crystal & space group & theory & result \\
\hline
stringhamite (CaCuSiO$_4$·H$_2$O) & - & DFT-r2SCAN & electron effective mass 20.00 m_0 \\
Ti$_3$V$_3$Au$_2$ & R32 & DFT-r2SCAN & 3d orbital population per Ti atom (occupied states) 3.0; mean energy of the filled titanium 3d states measured from the Fermi level -1.70 eV; 3d orbital population per V atom (occupied states) 4.0; mean energy of the filled vanadium 3d states measured from the Fermi level -1.51 eV; 5d orbital population per Au atom (occupied states) 9.4; mean energy of the filled gold 5d states measured from the Fermi level -5.82 eV \\
Fe$_3$Ga & Immm & DFT-r2SCAN & bulk modulus K 158 GPa \\
CdSbP & C2 & r²SCAN+rVV10 shifted to the HSE06 gap & long-wavelength refractive index 3.91; ε$_{inf}$ 15.3; index of refraction n for 589 nm light 5.24; long-wavelength birefringence 0.667; birefringence Δn at 589 nm 1.251; direct absorption edge (α = 1 μm⁻¹) 1.46 eV \\